Computed values

With rev-vdW-DF2, we obtain for the band of the bend of CH bonded to two C and Zr (the 6th highest in wavenumber of 6 such; 3 modes per cell) at the reacting site after the step O-SiMe3* + ZrCp(NMe2)3 → O-Zr(C5H5)(NMe2)2* + SiMe3(NMe2) (earlier: SiMe3(NMe2) binds at O-H and loses NMe2 as HNMe2) on α-cristobalite SiO2(101) with 4.9 single silanols per nm² (1.6 nm² cell) (remark: such values missed their lab check in r2SCAN+rVV10; the product may have lower forms) an intensity-weighted band center in the harmonic approximation of 787 cm^-1.